{"compound": "4H-SiC", "system": "Na-on-Si substitution (NaSi), 4H polytype, quasicubic silicon site, -3 charge state, defect density 1 × 10²⁰ cm⁻³, without phonon-electron scattering, orientational average", "method": "HSE06 (partly with r²SCAN force constants) + T-matrix and Boltzmann transport", "remark": "the same calculation in r2SCAN missed its lab check on dopants that give free carriers; the defect's scattering is probably a little low; from a small supercell, whose images affect the defect strongly", "k_L (T = 200 K) [W/m-K]": 414, "k_L (T = 400 K) [W/m-K]": 168, "k_L (T = 600 K) [W/m-K]": 111}
{"compound": "zinc blende GaAs", "system": "Y-on-Ga substitution (YGa), charge state 0, 1×10²⁰ defects per cm³", "method": "r²SCAN + T-matrix and Boltzmann transport", "remark": "this method missed its lab check", "k_L (T = 200 K) [W/m-K]": 29.3, "k_L (T = 400 K) [W/m-K]": 17.0, "k_L (T = 600 K) [W/m-K]": 12.0}
{"compound": "argutite (GeO2)", "system": "vacant Ge lattice site, q = -4, defect density 1×10²⁰ cm⁻³, without phonon-carrier scattering, orientational average", "method": "HSE06 (partly with r²SCAN force constants) + T-matrix and Boltzmann transport", "remark": "the same calculation in r2SCAN missed its lab check on dopants that give free carriers; the defect's scattering is probably a little low; the change in the bonds probably reaches beyond the atoms calculated; a lower structure may have been missed; this charge state may not be the stable one", "k_L (T = 200 K) [W/m-K]": 50.6, "k_L (T = 400 K) [W/m-K]": 26.4, "k_L (T = 600 K) [W/m-K]": 18.3}
{"compound": "wurtzite AlN", "system": "P-on-N substitution (PN), charge state 0, defect concentration 1×10²⁰ cm⁻³, orientational average", "method": "r²SCAN + T-matrix and Boltzmann transport", "remark": "this method missed its lab check", "k_L (T = 200 K) [W/m-K]": 304, "k_L (T = 400 K) [W/m-K]": 140, "k_L (T = 600 K) [W/m-K]": 94.1}